First-principles data

compound & symmetry & functional & result \\
\hline
Y3GaN & Pm-3m & r2SCAN & volume 21.2 Å³/atom \\
Ga2 Ge1 O5 & P2$_1$/c & r2SCAN+rVV10 & net magnetization 0.00 μB/atom \\